## HgMg2ZnSeTe3 (space group Amm2)
LAK results
remark: doubtful: it includes the strain energy of another functional's geometry
E$_{form}$: -0.67 eV/atom